{"formula": "monoclinic ordered Hf1.5Zr1.5AlC", "sg": "Cm, no. 8", "xc": "DFT-r2SCAN", "calculated band gap [eV]": 0.00}
{"formula": "monoclinic InLaSr2Te4", "sg": "P2/m, no. 10", "case": "neutral antisite lanthanum on the strontium sublattice (site 1 of 2), 32-atom cell", "xc": "DFT-HSE06", "calculated widest gap near the Fermi level [eV]": 0.537, "calculated gap between filled and empty levels [eV]": 0.000}
{"formula": "tetragonal Zn2ScLa", "sg": "P4/mmm, no. 123", "case": "(110) surface plane, 4.9 Å film", "xc": "DFT-HSE06", "work function [eV]": 3.20}
{"formula": "triclinic ordered CdS0.5Se0.5", "sg": "P-1, no. 2", "case": "phosphorus substitutional on selenium (site 2 of 2), 1 in 9", "xc": "DFT-PBEsol", "lattice constant a [Å]": 3.890, "lattice constant b [Å]": 7.807, "lattice constant c [Å]": 8.699, "mean distance from the doped site to its 6 nearest neighbours [Å]": 2.690, "change in volume per atom [%]": -0.185}
{"formula": "tetragonal AlCuNb", "sg": "I4mm, no. 107", "case": "(100) surface plane, 5.7 Å film", "xc": "DFT-r2SCAN", "mean distance to the nearest neighbour [Å]": 2.511, "distance between the film's outermost nuclei [Å]": 4.153, "shortest distance between two atoms [Å]": 2.436}
{"formula": "tetragonal AgPd2Sr2", "sg": "P4/mbm, no. 127", "case": "(100) surface plane, 18.5 Å film", "xc": "DFT-r2SCAN", "work function [eV]": 2.39}
{"formula": "ScCo4Al8", "sg": "Immm", "case": "Hg substituting for Al (next to 5 Al, 4 Co and 1 Sc), 1 in 16", "xc": "DFT-r2SCAN", "density of states within about 0.4 eV of the Fermi level [states/eV per atom]": 0.647}
{"formula": "tetragonal MgCaBa", "sg": "I4mm, no. 107", "case": "zinc substitutional on magnesium, 1 in 9", "xc": "DFT-PBEsol", "density of states within about 0.4 eV of the Fermi level [states/eV per atom]": 1.076}